DFT results

| crystal | space group | case | functional | remark | result |
|---|---|---|---|---|---|
| hydroxylated m-ZrO<sub>2</sub>(-111), bridging OH coverage 4.5 nm⁻² | - | reaction O-H* + HfI4 → O-HfI3* + HI, surface cell area 1.33 nm², p = 10 Pa | transition-state theory on HSE06-D3(BJ)//r2SCAN+rVV10 | r2SCAN+rVV10 missed its lab check on sticking probabilities; a lower path may exist; other bonds change too | log10 k<sub>r</sub> (reverse reaction, k<sub>r</sub> in s⁻¹) at 250 °C 11.7; log10 of the probability of reaction per gas-surface collision at 250 °C 0.0 |
| bixbyite yttrium oxide | - | N-for-O substitution | r2SCAN with HSE06 band edges | such peaks were too low in GaN; this method missed its lab check on levels | luminescence band maximum for radiative capture of an electron by the defect with charge 0 2.26 eV |
| (107)[010] symmetric tilt grain boundary in C11b MoSi<sub>2</sub> | - | - | DFT (r2SCAN) | - | shortest molybdenum-molybdenum distance 3.12 Å; d<sub>min</sub>(Mo-Si) 2.48 Å; shortest silicon-silicon distance 2.25 Å |
| ruthenium (Ru) | P6<sub>3</sub>/mmc | brittle cleavage along a (0001) sheet of S solutes occupying Ru lattice sites, 3.95 S atoms/nm² (1 per 4 primitive surface cells), charge-neutral supercell, cleaved between atomic layers 2.13 Å apart | PBEsol on rescaled r2SCAN geometries | the same calculation in r2SCAN missed its lab check | change in relaxed work of separation per S atom (bulk-to-surface segregation energy, negative if embrittling) -2.31 eV; relative change in relaxed cleavage energy compared with the pristine crystal -24.1 % |
| c-silicon | - | Y interstitial defect, charge +1, spin 1, about C3v symmetry, nucleus: Si with 4 Si at 2.35 to 2.36 Å, 5.97 Å from the atom with the most spin, mean of 6 alike | PBEsol on HSE06 geometries | the ground state is unsure; the isotropic part lacks core polarization | isotropic HFCC of ²⁹Si -7.35 MHz; anisotropic part b of the silicon-29 hyperfine interaction (where A∥ = a + 2b) -0.36 MHz |
| rutile magnesium fluoride | - | W-for-Mg substitution | DD-RSH-CAM | - | nearest-neighbour W–F distance, charge state +4 1.84 Å; displacement of W from the lattice site in charge state +4 0.55 Å; nearest-neighbour W–F distance, charge state +3 1.83 Å; displacement of W from the lattice site in charge state +3 0.01 Å; nearest-neighbour W–F distance, charge state +2 1.93 Å; displacement of W from the lattice site in charge state +2 0.00 Å |
| gas-phase reaction TaF3 → TaF2 + F | - | - | ωB97M(2)//PBE0-D3(BJ) | a ground state's spin is unsure | reaction enthalpy at 298 K 628.1 kJ mol⁻¹ |
| hydroxylated α-cristobalite SiO<sub>2</sub>(101) (single silanols, 4.9 OH/nm²) | - | O atom (in C6H18HfN3OZn; bonded to Hf and Zn; accepting an H bond from O) of the adsorbed product of the step Zn-O-H* + Hf(NMe2)4 → Zn-O-Hf(NMe2)3* + HNMe2 (earlier: ZnMe2 binds at O-H and loses Me as CH4, then H2O replaces the grafted group's Me with OH, releasing CH4), 0.61 nm⁻² coverage | r2SCAN+rVV10 | the product may have lower forms | O–Hf bond length 1.89 Å; O–Zn bond length 1.96 Å; accepted H-bond length (H···acceptor, O donor) 1.56 Å; height above the topmost non-hydrogen atom of the adsorbate-free surface 1.4 Å |
| the gas-phase reaction [CuEt]2 → 2 CuEt | - | - | a collision-limit estimate on CCSD(T)//PBE0-D3(BJ) | not checked against measurements; the dimer is a loose pair | upper bound on log10(k∞/s⁻¹) at 200 °C 2.5; upper bound on log10(k∞/s⁻¹) at 300 °C 5.3; upper bound on log10(k∞/s⁻¹) at 400 °C 7.3 |
| indium gallium zinc oxide (ZnInGaO<sub>4</sub>) | R3m | P-for-In substitution | r2SCAN with HSE06 band edges + a hydrogenic model with r2SCAN's band mass | the host's gap may be too narrow | (2+/+) charge transition level above the VBM 2.92 eV; (2+/+) charge transition level below the CBM 0.11 eV; (+/0) charge transition level above the VBM 3.00 eV; donor ionization energy (+/0) 0.03 eV |
| amorphous Si<sub>2</sub>N<sub>2</sub>O slab bearing NH<sub>2</sub> (1.7 nm⁻²), OH (3.4 nm⁻²) and NH (3.4 nm⁻²) | - | reaction N-H* + Ge2H6 → N-GeH3* + GeH4, lateral cell area: 1.18 nm² | ωB97M-V//r2SCAN+rVV10 | r2SCAN+rVV10 missed its lab check on barriers; a higher saddle may lie on the way; an approximate top, which may be no true saddle; its edge-sharing tetrahedra may be unusually reactive; one patch of a glass that a learned potential made; the slab has a lower form | reaction barrier from the adsorbed state 1.77 eV; E<sub>TS</sub> relative to the separated reactants 1.21 eV |
| reaction Mo((CH3)3CN)2(C2H5)Cl* → Mo((CH3)3CN)2(C2H4)Cl* + H* on Mo(110) | - | - | rev-vdW-DF2 | - | C-H bond length in the transition state (breaking bond) 1.45 Å; ν‡ (magnitude of the imaginary frequency, fixed slab) 938 cm-1; net Bader charge of the adsorbate at the transition state -1.91 e; ZPE(TS) − ZPE(reactant state) -0.20 eV |
| substitutional fluorine impurity (F_O) in amorphous In-Ga-Zn-O of composition In:Ga:Zn = 1:3:6 | - | mean over 3 sites with 3 Zn around the defect's anion, Fermi level at the conduction band minimum, against ½F2 and ½O2 | hybrid DFT (HSE06) | a learned potential made the glass; not checked against measurements | formation energy of the defect in the +1 charge state -0.59 eV |
| gaseous Pd(allyl)⁻ | - | singlet, rearranged, anion of: (allyl)palladium | B2GP-PLYP-D3(BJ)//ωB97X-D3(BJ) | - | electronic energy of the triplet state with respect to the singlet state 0.75 eV |
| amorphous-phase Ga<sub>2</sub>O<sub>3</sub> | - | O atom (bonded to 3 Ga; 3.93 Å from the defect) at an O vacancy (charge 0; the missing O was bonded to 3 Ga; nearest metals Ga at 1.4 Å, Ga at 1.6 Å, Ga at 2.1 Å, Ga at 3.0 Å and Ga at 3.4 Å) | DFT (r2SCAN) | such values missed their lab check; a learned potential made the glass | ¹⁷O NMR quadrupolar coupling parameter C_Q 4.19 MHz; asymmetry η<sub>Q</sub> of the quadrupole coupling tensor 0.84 |
| Si(OH)<sub>2</sub>⁺ + O + 2e⁻ channel in electron ionization of gaseous SiO(OH)<sub>2</sub> | - | - | B2GP-PLYP-D3(BJ)//ωB97X-D3(BJ) | not checked against measurements | thermochemical threshold E<sub>th</sub>(0 K) 14.71 eV |